Simulation summary

Compound	Case	Functional	Result
transition state of the gas-phase ligand exchange Ir(acac)(cod) + Si2H6 → IrH(cod) + CH3C(O)CHC(CH3)OSiH2SiH3	singlet path, step 1 of 2; acac: acetylacetonate, cod: 1,5-cyclooctadiene	ωB97X-D3(BJ)	silicon–oxygen distance for the bond that the reaction forms 2.92 Å; Mayer bond order of the new Si–O bond made by the reaction 0.00
aqueous Si(CH3)2F-OSiH3	before any attack on the bond shown by the dash	B3LYP-D4/C-PCM	length of the Si–O bond to the leaving group 1.638 Å
aqueous Si(OCH3)2(CH2OC(O)(CH2CH2CH3))-OCH3	prior to attack on the bond marked by the dash	B3LYP-D4/C-PCM	length of the Si–O bond to the leaving group 1.632 Å
the second transition state in the aqueous cleavage of the Si-O bond of Si(OSiH3)(OH)2-OSiH3 (a cluster model of SiO2) by HF	4 further explicit waters, etchant at 1 mol/L, associative path; at this point: H transfer	B3LYP-D4/C-PCM	length of the Si–O bond to the leaving group 1.656 Å; imaginary-mode frequency ν_i (magnitude) 282 cm-1
third transition state in the aqueous cleavage of the Si-O bond of SiF3-OSi(OH)F2 (a cluster model of SiO2) by water	3 further explicit waters, in pure water, associative path; at this point: Si-O breaks and H transfer	B3LYP-D4/C-PCM	length of the Si–O bond to the leaving group 2.055 Å; imaginary-mode frequency ν_i (magnitude) 86 cm-1
the third transition state in the aqueous cleavage of the Si-O bond of Si(OSiH3)2Cl-OSiH3 (a cluster model of SiO2) by HF	3 further explicit waters, etchant at 1 mol/L, associative path; at this point: Si-O breaks	B3LYP-D4/C-PCM	length of the Si–O bond to the leaving group 2.290 Å; imaginary-mode frequency ν_i (magnitude) 142 cm-1
TS3 for Si–O cleavage by NH3 in the SiO2 cluster model Si(OSiH3)(OH)2-OSiH3 in aqueous solution	3 further explicit waters, etchant at 1 mol/L, associative path; at this point: 3 H transfers	B3LYP-D4/C-PCM	length of the Si–O bond to the leaving group 1.811 Å; imaginary-mode frequency ν_i (magnitude) 591 cm-1
the second intermediate in the aqueous cleavage of the Si-O bond of Si(OSiH3)2(OCH3)-OSiH3 (a cluster model of SiO2) by water (helped by H3PO4)	3 further explicit waters, etchant at 1 mol/L, associative path; at this point: adduct	B3LYP-D4/C-PCM	length of the Si–O bond to the leaving group 1.622 Å
second transition state in the aqueous cleavage of the Si-O bond of Si(CH3)(OH)2-OSiH3 (a cluster model of a low-k organosilicate) by H3PO4 with H3O⁺	3 further explicit waters, etchant at 1 mol/L, its parts already together, associative path; at this point: Si-O breaks and H transfer	B3LYP-D4/C-PCM	length of the Si–O bond to the leaving group 1.925 Å; imaginary-mode frequency ν_i (magnitude) 624 cm-1
reaction of SiCl(CH3)3 with CH3OH to form SiCl(CH3)2(OCH3) and CH4 in the gas phase	-	ωB97X-D3(BJ)	newly formed Si–O bond distance in product 1 1.64 Å; Mayer bond index for the Si-O bond formed in the first product 1.19; Si Hirshfeld charge (first product) 0.43 e; length of the new hydrogen–carbon bond in the second reaction product 1.10 Å; H-C Mayer BO (bond formed, product 2) 1.00
first intermediate in the aqueous cleavage of the Si-O bond of Si(OSiH3)2(CH3)-OSiH3 (a cluster model of a low-k organosilicate) by water (helped by H2PO4⁻)	3 further explicit waters, etchant at 1 mol/L, associative path; at this point: adduct	B3LYP-D4/C-PCM	length of the Si–O bond to the leaving group 1.667 Å
first transition state in the aqueous cleavage of the Si-O bond of Si(OH)-O at a corner of the prism Si6O9, on the edge between its two triangles, whose other corners bear H (a cluster model of SiO2) by F⁻	3 further explicit waters, etchant at 1 mol/L, associative path; at this point: Si-F forms	B3LYP-D4/C-PCM	length of the Si–O bond to the leaving group 1.642 Å; imaginary-mode frequency ν_i (magnitude) 158 cm-1; incipient Si–F bond length 2.348 Å; ∠(incoming group···central atom–leaving group) 82 degrees
third intermediate in the aqueous cleavage of the Si-O bond of SiF3-OSi(OH)F2 (a cluster model of SiO2) by HF	3 further explicit waters, etchant at 1 mol/L, associative path; at this point: adduct	B3LYP-D4/C-PCM	length of the Si–O bond to the leaving group 1.934 Å
first intermediate in the aqueous cleavage of the Si-O bond of Si(OH)2F-OH by HF2⁻	3 further explicit waters, etchant at 1 mol/L, associative path; at this point: adduct	B3LYP-D4/C-PCM	length of the Si–O bond to the leaving group 1.685 Å
third transition state in the aqueous cleavage of the Si-O bond of SiF3-OH by OH⁻	3 further explicit waters, etchant at 1 mol/L, associative path; at this point: 2 H transfers	B3LYP-D4/C-PCM	length of the Si–O bond to the leaving group 1.846 Å; imaginary-mode frequency ν_i (magnitude) 1200 cm-1
the first intermediate in the aqueous cleavage of the Si-O bond of Si(OSiH3)F2-OSiH3 (a cluster model of SiO2) by H2PO4⁻	3 further explicit waters, etchant at 1 mol/L, associative path; at this point: adduct	B3LYP-D4/C-PCM	length of the Si–O bond to the leaving group 1.650 Å
sixth transition state in the aqueous cleavage of the Si-O bond of SiF3-OAs(OH)2 (a cluster model of arsenic-doped oxide) by HF2⁻	3 further explicit waters, etchant at 1 mol/L, associative path; at this point: Si-O breaks	B3LYP-D4/C-PCM	length of the Si–O bond to the leaving group 3.133 Å; imaginary-mode frequency ν_i (magnitude) 57 cm-1
gas-phase reaction Si(CH3)3(OCH3) + Si(OH)(OSiH3)3 → Si(OH)(CH3)3 + Si(OCH3)(OSiH3)3	second reactant: a molecular model of a lone silanol; surface modeled: silica	ωB97X-D3(BJ)	newly formed Si–O bond distance in product 1 1.66 Å; Mayer bond index for the Si-O bond formed in the first product 1.19; Si Hirshfeld charge (first product) 0.44 e; length of the new silicon–oxygen bond in the second reaction product 1.62 Å; Si-O Mayer BO (bond formed, product 2) 1.24; Hirshfeld partial charge on Si at the reaction center of the second product 0.60 e
TS1 of Si(OSiH3)2(OH)-OSiH3 + H2O (Si–O scission, H3PO4-assisted, aqueous, SiO2 cluster model)	3 further explicit waters, etchant at 1 mol/L, associative path; at this point: Si-O forms	B3LYP-D4/C-PCM	length of the Si–O bond to the leaving group 1.633 Å; imaginary-mode frequency ν_i (magnitude) 87 cm-1; incipient Si–O bond length 2.220 Å; ∠(incoming group···central atom–leaving group) 80 degrees
TS3 for Si–O bond cleavage in SiF3-OSi(OH)3 (SiO2 cluster model) by aqueous H2PO4⁻	3 further explicit waters, etchant at 1 mol/L, associative path; at this point: H transfer	B3LYP-D4/C-PCM	length of the Si–O bond to the leaving group 1.728 Å; imaginary-mode frequency ν_i (magnitude) 552 cm-1
second transition state in the aqueous cleavage of the Si-O bond of Si(OSiH3)2F-OSiH3 (a cluster model of SiO2) by F⁻ with NH4⁺	3 further explicit waters, etchant at 1 mol/L, its parts already together, associative path; at this point: Si-O forms	B3LYP-D4/C-PCM	length of the Si–O bond to the leaving group 1.720 Å; imaginary-mode frequency ν_i (magnitude) 61 cm-1; incipient Si–O bond length 2.943 Å; ∠(incoming group···central atom–leaving group) 89 degrees
first transition state in the aqueous cleavage of the Si-O bond of Si(CH3)(OH)2-OSiH3 (a cluster model of a low-k organosilicate) by water (helped by NH3)	3 further explicit waters, etchant at 1 mol/L, associative path; at this point: Si-O forms and H transfer	B3LYP-D4/C-PCM	length of the Si–O bond to the leaving group 1.758 Å; imaginary-mode frequency ν_i (magnitude) 807 cm-1; incipient Si–O bond length 1.891 Å; ∠(incoming group···central atom–leaving group) 174 degrees
intermediate that forms as the OH⁻ ion splits the Si–O bond of an aqueous Si(OSiH3)2(OCH3)-OSiH3 cluster used to model SiO2	3 further explicit waters, etchant at 1 mol/L, associative path; at this point: adduct	B3LYP-D4/C-PCM	length of the Si–O bond to the leaving group 1.757 Å
intermediate in the aqueous cleavage of the Si-O bond of Si(OCH3)2(CH2OC(O)(CH2CH2CH3))-OCH3 by OH⁻	3 further explicit waters, etchant at 1 mol/L, associative path; at this point: adduct	B3LYP-D4/C-PCM	length of the Si–O bond to the leaving group 1.769 Å
second transition state in the aqueous cleavage of the Si-O bond of Si(CH3)3-OSi(OH)3 (a cluster model of a silylated oxide or low-k film) by H2O2 (keeping its O-O bond)	3 further explicit waters, etchant at 1 mol/L, associative path; at this point: Si-O breaks and 2 H transfers	B3LYP-D4/C-PCM	length of the Si–O bond to the leaving group 1.943 Å; imaginary-mode frequency ν_i (magnitude) 529 cm-1
the first transition state in the aqueous cleavage of the Si-O bond of Si(OH)3-OH by H3PO4 with H3O⁺	3 further explicit waters, etchant at 1 mol/L, its parts already together, associative path; at this point: Si-O forms	B3LYP-D4/C-PCM	length of the Si–O bond to the leaving group 1.730 Å; imaginary-mode frequency ν_i (magnitude) 146 cm-1; incipient Si–O bond length 2.327 Å; ∠(incoming group···central atom–leaving group) 175 degrees
first transition state in the aqueous cleavage of the Si-O bond of Si(CH3)(OH)2-OSiH3 (a cluster model of a low-k organosilicate) by HF with HCl	3 further explicit waters, etchant at 1 mol/L, its parts already together, associative path; at this point: Si-F forms and 2 H transfers	B3LYP-D4/C-PCM	length of the Si–O bond to the leaving group 1.631 Å; imaginary-mode frequency ν_i (magnitude) 260 cm-1; incipient Si–F bond length 2.169 Å; ∠(incoming group···central atom–leaving group) 85 degrees
the first intermediate in the aqueous cleavage of the Si-O bond of Si(OH)3-OAl(OH)2(H2O) (a cluster model of a silicate of Al) by water (helped by H3PO4)	3 further explicit waters, etchant at 1 mol/L, associative path; at this point: adduct	B3LYP-D4/C-PCM	length of the Si–O bond to the leaving group 1.612 Å
the transition state of the gas-phase ligand exchange Pt(acac)2 + Si2H6 → PtH(acac) + CH3C(O)CHC(CH3)OSiH2SiH3	singlet path, step 2 of 2; acac: acetylacetonate	ωB97X-D3(BJ)	silicon–oxygen distance for the bond that the reaction forms 2.12 Å; Mayer bond order of the new Si–O bond made by the reaction 0.43
gas-phase silylation reaction Si(OCH3)4 + Si2H6 → CH3OSi(OCH3)(SiH3)OCH3 + SiH3OCH3	-	ωB97X-D3(BJ)	reacting Si-O bond length in reactant 1 1.63 Å; Si–O Mayer bond order in the first reactant (reacting bond) 1.21; Hirshfeld charge q_Si in reactant 1 0.55 e; r_Si–Si (reacting bond, reactant 2) 2.33 Å; Mayer bond order for the Si-Si bond of the second reactant that undergoes reaction 0.95; second reactant's Hirshfeld charge on the reaction-site silicon atom 0.2 e
third transition state in the aqueous cleavage of the Si-O bond of Si(OSiH3)F2-OSiH3 (a cluster model of SiO2) by NH2OH (by its O)	3 further explicit waters, etchant at 1 mol/L, associative path; at this point: 3 H transfers	B3LYP-D4/C-PCM	length of the Si–O bond to the leaving group 1.757 Å; imaginary-mode frequency ν_i (magnitude) 538 cm-1
the second transition state in the aqueous cleavage of the Si-O bond of SiF3-OSi(CH3)3 (a cluster model of a silylated oxide or low-k film) by water	3 further explicit waters, in pure water, associative path; at this point: Si-O breaks and H transfer	B3LYP-D4/C-PCM	length of the Si–O bond to the leaving group 1.657 Å; imaginary-mode frequency ν_i (magnitude) 68 cm-1